r²SCAN with half a core hole predicts that an O atom (neighbours Zn at 1.94 Å (which has 4 O), Zn at 2.05 Å (4 O), In at 2.07 Å (5 O), Zn at 2.13 Å (4 O); 1.94 Å from the defect) at an O vacancy (charge +2; the missing O was bonded to 1 In, 1 Ga and 1 Zn; nearest metals Zn at 1.9 Å, In at 2.2 Å, Zn at 2.5 Å, Ga at 3.1 Å and Zn at 3.4 Å) in amorphous InGaZnO4 (cooled at 270 K/ps) (remark: such values missed their lab check; a learned potential made the glass; includes a lasting rearrangement of the glass) has an O K-edge XAS onset shift vs. the same atom in the defect-free structure of 0.48 eV and a defect-induced shift of the same atom's O K-edge absorption centroid of 0.67 eV.

HSE06 hybrid DFT gives the Mg-Ti pair (MgSi–TiSi) in beta-silicon nitride (ground-state structure at each charge state q) (remark: the supercell may bias an open shell's anisotropy; not checked against measurements) a lowest principal elastic dipole moment at charge -1 and EF = Ev (positive sign: defect expands the lattice) of 22.7 eV, a second-largest principal value of the elastic dipole tensor Pij at q = -1 with the Fermi level at the valence band edge (positive sign for expansion) of 26.0 eV and a highest elastic dipole principal value for the defect with charge -1, Fermi level at the top of the valence band (expansion positive) of 32.2 eV.

r2SCAN meta-GGA predicts that H in an interstitial position (H_i) in cubic boron arsenide (charge -1, C3v symmetry, local vibrational mode: the highest of 4, mainly a stretch of B-H) has a change in harmonic wavenumber upon deuteration at the defect's H site of -656.2 cm⁻¹, a harmonic isotopic frequency ratio ω_H/ωD (D substituted for the H atom of the defect) of 1.373 and a harmonic isotope shift for ¹¹B → ¹⁰B at a B atom 1.20 Å from the defect's H of 7.1 cm⁻¹.

r2SCAN meta-GGA predicts that an O atom (bonded to 1 In and 2 Ga; 3.27 Å from the defect) at an O vacancy (charge +2; the missing O was bonded to 1 In and 2 Ga; nearest metals Ga at 2.1 Å, In at 2.3 Å, Ga at 2.4 Å, Ga at 3.0 Å and In at 3.5 Å) in amorphous In-Ga oxide (In:Ga = 1:1) (remark: such values missed their lab check; a learned potential made the glass) has a ¹⁷O quadrupolar coupling constant C_Q of 6.00 MHz and an EFG tensor asymmetry of 0.23.

PBEsol on HSE06 geometries gives the W-H pair (W_Hf–H_i) in baddeleyite-type hafnium oxide (charge -1, spin 1, about C1 symmetry, nucleus: O with 3 Hf at 2.15 to 2.19 Å and 1 W at 2.28 Å, 2.28 Å from the atom with the most spin) an isotropic hyperfine parameter a for ¹⁷O of -6.73 MHz, a uniaxial hyperfine constant b of the oxygen-17 nucleus (A∥ = a + 2b) of -2.88 MHz, a ¹⁷O CQ of -0.76 MHz and a N↑ − N↓ in the atom's Voronoi cell of 0.065 electrons.

r²SCAN + transition-state theory gives a-In-W-O (In:W = 14:1) containing an H_i defect (independent structural model 5 with 156 atoms) (remark: a learned potential made the glass; the activation energy is too high, to judge by measurements on In-Ga-Zn oxides) an effective activation energy of defect diffusion, charge state +1, 100 to 400 °C of 1.41 eV and a lg(D0 / cm² s⁻¹), charge state +1, Arrhenius fit over 100–400 °C of -0.8.

r2SCAN meta-GGA predicts that vacancy-assisted Ag migration in titanium monosilicide (Pnma) (substituting for Ti, with an Ti vacancy partner, cell setting b < c < a) (remark: not checked against measurements; activation energies built on it missed their lab check) has a migration barrier Em (∥ [010]) of 3.27 eV, an upper bound on the migration barrier for three-dimensional diffusion of 3.72 eV and a highest saddle-point energy for solute jumps, relative to the most stable solute–vacancy pair of 1.95 eV.

rev-vdW-DF2 predicts that F at a subsurface interstitial site of Al-terminated NiAl(100) (F areal density 1.5 nm⁻², energetically preferred site between 2.15 and 4.3 Å deep) has a height of F relative to the top atomic plane of the clean surface of -4.15 angstrom, a minimum F–Al interatomic distance of 1.84 angstrom, a minimum F–Ni interatomic distance of 2.08 angstrom and a Bader charge on F of -1.00 e.

LAK on r²SCAN geometries predicts that a Zn atom (bonded to 4 O; 2.48 Å from the defect) at interstitial H (charge -1; as a hydroxyl; nearest metals Zn at 2.5 Å, In at 2.6 Å, Zn at 2.9 Å, In at 2.9 Å and Zn at 3.4 Å) in amorphous phase of In-Ga-Zn-O with 1:1:4 cation stoichiometry (remark: such values missed their lab check; a learned potential made the glass; metals trap two of the electrons, and in HSE06 such forms are almost never as stable as charge +1; includes a lasting rearrangement of the glass) has a ⁶⁷Zn NQCC (C_Q) of 29.1 MHz.

r²SCAN+rVV10 predicts that the band of the W-Cl stretch of Cl bonded to Ru and W (one mode per cell) at the reacting site after the step WCl4* → WCl3* + Cl* (earlier: WCl5 dissociates at its bond to Cl) on Ru(0001) with no preadsorbed species (1.0 nm² per periodic cell) (remark: not checked against measurements; the product may have lower forms) has an infrared intensity per cell for polarization perpendicular to the surface of 1.8 km/mol.

LDA + Kubo-Greenwood on PBEsol geometries gives a random distribution of Sb on the Rh sublattice of rhodium (Fm-3m) (concentration of 2.9 per 100 host sites, no thermal vibrations, isotropic average) a residual resistivity ρ0 of 10.9 μΩ cm and a specific residual resistivity of the defects ρ0/c of 3.8 μΩ cm per % of sites.

r²SCAN with HSE06 band edges predicts that Pb on La's site in cubic La2O3 (Ia-3) (on the 8a site with 6 O neighbours at a mean 2.45 Å) (remark: such peaks were too low in GaN; this method missed its lab check on levels) has an emission maximum assuming radiative electron capture by a center of charge +1 of 1.38 eV.

HSE06 hybrid DFT gives V_Si with 3 H atoms added, near the interface of Si4O5N2 on Si(001) (1.0 Å deep in Si, measured from interface 1) (remark: one site in one model; a nearby site is lower; a lower state of another sort isn't counted; not checked against measurements) an energy required to remove 3 H as free atoms, with the charge staying at -1 of 8.93 eV.

r²SCAN+rVV10 predicts that a superlattice of alternating (001) layers of perovskite SrTiO3 and CaTiO3 (3/1 layers, relaxed at zero stress, Pmc2₁, referred to pseudocubic axes, a ≤ b) (remark: not checked against measurements) has a lattice parameter a of 3.884 angstrom, a b lattice parameter of 3.884 angstrom, a lattice parameter c of 3.869 angstrom, a unit-cell volume per formula unit (V/Z) of 58.37 Å³, an avg. ∠M–X–M (X = anion linking MX₆ octahedra) of 166.2 ° and a largest deviation of α, β or γ from 90° of 0.1 °.

HISS predicts that the Al-H pair (Al_Ga–H_i) in hexagonal gallium nitride (spin magnetic moments of 1 and 0 μB in charge states 0 and -1, respectively) (remark: one charge is never the lowest (negative U); the pair isn't bound at some charges; such values missed their lab check) has a vertical PL energy, conduction band electron captured by the defect at q = 0 of 0.51 eV, an E_abs for electron photoemission to the conduction band from q = -1 (vertical) of 2.89 eV, a classical (Franck-Condon) emission energy for radiative hole capture at charge -1 of 1.17 eV and a vertical photoionisation energy for hole release from charge state 0 of 3.55 eV.

DD-PBE0 on HSE06 geometries gives the N-vacancy pair (NO–VY) in cubic yttrium oxide (Ia-3) (charge -1, spin 1/2, on the Y site with 6 O at a mean 2.28 Å, about C1 symmetry, nucleus: Y with 6 O at 2.24 to 2.33 Å, 5.0 Å from the atom with the most spin) (remark: this charge is never the stable one; the isotropic part lacks core polarization) a ⁸⁹Y isotropic hyperfine coupling constant of -1.88 MHz and an anisotropic ⁸⁹Y hyperfine parameter b (A∥ = a + 2b) of -0.20 MHz.